First-principles data

r2SCAN meta-GGA gives diffusion of the pair of substitutional Mg and a vacancy on Si sites in bulk MnP-type NiSi (remark: not checked against measurements) a diffusion barrier of 1.34 eV.

LAK on r2SCAN geometries gives an O atom (bonded to 2 In, 1 Ga and 2 Zn; 3.19 Å from the defect) at an O vacancy with one H 2.6 Å away (charge -1; as H on metal; the missing O was bonded to 3 In and 1 Zn; the metals nearest to the vacant site are In at 1.8 Å, Zn at 2.3 Å, In at 2.3 Å, In at 2.6 Å and Zn at 2.8 Å) in non-crystalline In–Ga–Zn oxide with [In]:[Ga]:[Zn] = 2:1:3 (remark: such values missed their lab check; a learned potential made the glass; it may ionize in a larger cell; metals trap two of the electrons, and in HSE06 such forms are almost never as stable as charge +1) a ¹⁷O quadrupolar coupling constant C_Q of 1.29 MHz.

PBE0-D3(BJ)/SMD//B3LYP-D4 predicts that H<sub>3</sub>O⁺-assisted Si–C bond cleavage by HF in the low-k organosilicate cluster model Si(OH)<sub>2</sub>F-CH<sub>3</sub> in aqueous solution (3 further explicit waters, etchant at 1 mol/L, its parts already together, associative path) (remark: this method missed its lab check) has an effective activation Gibbs energy at 25 °C (maximum rise above the lowest preceding minimum, reactants included) of 149.6 kJ mol⁻¹ and a log10 of the Eyring rate constant per bond (s⁻¹) at 25 °C and 1 M preassociated etchant of -13.4.

optB86b-vdW on r2SCAN geometries gives solute Sn atoms in tetragonal Nb<sub>4</sub>N<sub>3</sub> (space group I4/mmm, No. 139) (rich limits set by the pure elements or spontaneous vacancies, ignoring other compounds) (remark: the same calculation in r2SCAN missed its lab check; this route is in doubt) a Nb-rich equilibrium activation enthalpy of diffusion via V_Nb, with its most stable site as the zero of energy of 4.93 eV and an equilibrium E<sub>a</sub> for Nb-vacancy-assisted diffusion from the ground-state site, N-rich of 2.92 eV.

DFT (PBEsol) predicts that the band of the Ga-O stretch of O bonded to Ga, In and Zn (mixed with the Zn-O stretch of O bonded to two Ga and two Zn; one mode per cell) at the reacting site after the step O-H* + ZnEt2 → O-ZnEt* + C2H6 on amorphous InGaZnO4 with 6.9 OH per nm² (1.2 nm² cell) (remark: one small patch, and a learned potential made the glass; the product may have lower forms) has an average length of the stretching bonds of 1.902 Å.

RPBE//rev-vdW-DF2 gives the reaction ScCp2Cl(g) + 8/3 SiH3Cl(g) → ScSi(s) + 1/6 SiCl4(g) + 2 CpH(g) + 3/2 SiCl2(g) + 3 H2(g) (remark: this method missed its lab check, putting depositions too far uphill) an electronic contribution to the reaction energy of 3.47 eV, a free energy change of the reaction at 200 °C, 1 bar of each gas of 1.54 eV, a free energy change of the reaction at 300 °C, 1 bar of each gas of 1.16 eV and a free energy change of the reaction at 400 °C, 1 bar of each gas of 0.78 eV.

DD-PBE0 on HSE06 geometries gives the Y<sub>Zr</sub> defect in m-ZrO<sub>2</sub> (charge +1, spin 1, about C1 symmetry, nucleus: Zr with 7 O at 2.09 to 2.17 Å, 2.17 Å from the atom with the most spin) (remark: a lower, rearranged state exists; the sign means little, as η is near 1) an e²qQ/h (⁹¹Zr) of 22.0 MHz.

PW6B95-D3(BJ)//ωB97X-D3(BJ) gives the gas-phase adduct of Al(C<sub>2</sub>H<sub>5</sub>)(OH)<sub>2</sub> with H<sub>2</sub>O preceding protonolysis to Al(OH)<sub>3</sub> and C<sub>2</sub>H<sub>6</sub> (singlet) (remark: not checked against measurements) a H(298 K) − ΣH(free reactants, 298 K) of -77.1 kJ mol⁻¹.